Computed values

1. BaCuAuF6 (No. 5): SevenNet-0 (machine-learned potential) shear modulus (VRH average) 14.08 GPa, Hill-averaged Young's modulus 37.06 GPa, Poisson's ratio ν_H in the Hill approximation 0.316, longitudinal sound speed in the polycrystalline material 3.062 km/s, polycrystalline transverse sound velocity 1.587 km/s, Debye characteristic temperature from elastic data 206.1 K
2. ordered Mg2LaAl0.5In0.5O (No. 139): MACE-MPA-0 (machine-learned potential) shear modulus (VRH average) 43.31 GPa, Hill-averaged Young's modulus 103.6 GPa, elastic stiffness constant C11 127.3 GPa, elastic stiffness constant C12 -7.31 GPa, elastic stiffness constant C13 35.93 GPa, elastic stiffness constant C33 140.2 GPa
3. TaNb2C2 (P4/mbm): PET-OMat-S (machine-learned potential) shear modulus (VRH average) 113.7 GPa, Hill-averaged Young's modulus 296.3 GPa, elastic stiffness constant C11 425.0 GPa, elastic stiffness constant C12 205.8 GPa, elastic stiffness constant C13 156.7 GPa, elastic stiffness constant C33 379.6 GPa
4. KLiAgVTe4 (No. 82): PET-MAD-S 1.6+D3(BJ) (machine-learned potential) shear modulus (VRH average) 8.77 GPa, Hill-averaged Young's modulus 23.46 GPa, elastic stiffness constant C11 45.36 GPa, elastic stiffness constant C12 28.96 GPa, elastic stiffness constant C13 18.10 GPa, elastic stiffness constant C33 21.69 GPa